First-principles data

| crystal | symmetry | method | remark | calculated band gap E_g [eV] |
|---|---|---|---|---|
| Li2(IO3)2(O2) | P1, triclinic | r2SCAN | - | 2.35 |
| RbKNa4As2 | R-3m, rhombohedral | HSE06 | - | 1.19 |
| Tm6InPb | Fm-3m, cubic | r2SCAN | 4f levels left out | 0.00 |
| K3Ag3As2 | R-3m, rhombohedral | HSEsol | - | 1.67 |